DFT results

[r²SCAN] CsFe2As2 (I4/mmm): magnetic moment = 0.46 Bohr magnetons per atom
[GGA-PBE] half-Heusler VCoSn: highest Γ-point phonon frequency of the simulation cell = 275.4 1/cm
[DFT-LDA] NiIr3 (Pm-3m) (remark: doubtful: it includes the strain energy of another functional's geometry): enthalpy of formation = 0.11 eV atom⁻¹
[PBE+D3] MgZnO2 (R-3m), (11-20) surface, 7.5 Å film (remark: doubtful: it includes the strain energy of another functional's geometry): specific surface energy = 2.30 J/m2
[GGA-PBEsol] magnesium thioaluminate (Pnma), Hg atom occupying an Al lattice site (4-fold site), 1 in 8: substitution energy = 3.86 eV
[optB88-vdW] monoclinic HfO2 (P21/c), (010) surface, 7.7 Å film (remark: doubtful: it includes the strain energy of another functional's geometry): specific surface energy = 2.91 J/m2
[GGA-PBEsol] Bi2Sb2SeSTe4 (Cm): average volume per atom = 30.5 Å³/atom
[GGA-PBEsol] α-molybdenum monoboride: unit cell dimension a = 3.101 Å, c-axis length = 16.87 Å, density = 8.742 g/cm3, mean NN distance = 2.082 Å, minimum interatomic distance = 1.862 Å [measured: a = 3.11 Å (MoB type), density = 8.65 g/cm³ (α)]
[GGA-PBEsol] Sn3Ge2Si (P3m1): Debye temperature derived from elastic moduli = 250.3 K
[PBE+D3(BJ)] SnGeSe4 (C2/m): average volume per atom = 23.8 Å³/atom
[GGA-PBEsol] ruthenium ditelluride (Pa-3): unit cell dimension a = 6.361 Å [measured: a = 6.37 Å (C2 (pyrite type), diffraction)]
[r²SCAN] InGaAl2Sb4 (I-42m): highest Γ-point phonon frequency of the simulation cell = 320.2 1/cm, ΔE_mix vs. P-4m2 GaAlSb2 and P-4m2 InAlSb2 = -0.675 meV/atom
[GGA-PBEsol] GeSi3 (P3m1), P atom occupying a Si lattice site (site 8 of 9), 1 in 27 (remark: doubtful): net spin magnetic moment per cell = 0.229 Bohr magnetons, largest atomic spin magnetic moment = 0.016 Bohr magnetons
[SCAN] boron nitride (P-6m2), sheet, 4 layers (remark: doubtful): VBM depth below vacuum = 6.11 eV
[r²SCAN] Fe2P-type Pt2Ge: D(E) averaged from about 0.4 eV below to about 0.4 eV above E_F = 0.220 states/eV per atom
[r²SCAN] C15 HfZn2, Cu atom occupying a Zn lattice site, 6.25% Cu: D(E) averaged from about 0.4 eV below to about 0.4 eV above E_F = 0.894 states/eV per atom
[PBE+D3(BJ)] WMoS2Te2 (P3m1), neutral Mo vacancy (next to 6 S), 36-atom cell: mean outward NN displacement Δr around the defect = 0.185 Å, maximum host-atom displacement Δr_max = 0.375 Å
[DFT-LDA] Bi2FeAlO6 (R3), Mg atom occupying an Al lattice site, 1 in 4 (remark: doubtful: it includes the strain energy of another functional's geometry): substitution energy = 1.75 eV
[PBE0@PBE] monoclinic aluminum niobate (100) (C2/m), 17.5 Å film: calculated direct gap E_g,dir = 6.001 eV
[GGA-PBE] YAl3N4 (100) (C2/m), 4.9 Å film: mean NN distance = 1.893 Å, film thickness (nucleus to nucleus) = 4.030 Å, minimum interatomic distance = 1.794 Å
[HSE06@PBE] ilmenite magnesium metastannate (0001), 18.6 Å film: electron affinity = 2.54 eV
[GFN1-xTB (tight binding)] NbMoS4 (R3m), neutral Nb vacancy, 24-atom cell: D(E) averaged from about 0.4 eV below to about 0.4 eV above E_F = 0.489 states/eV per atom
[PET-MAD-S 1.6 (machine-learned potential)] In5PAs4 (I-4m2): lowest zone-center optical phonon frequency (negative if imaginary) = 43.53 1/cm
[DFT-LDA] PdSe2 (Pa-3): D(E) averaged from about 0.4 eV below to about 0.4 eV above E_F = 0.548 states/eV per atom